pyrochlore Sn$_2$La$_2$O$_7$, face: (1 1 1) by r2SCAN => surface energy of the most stable (111) termination 1.30 J m⁻²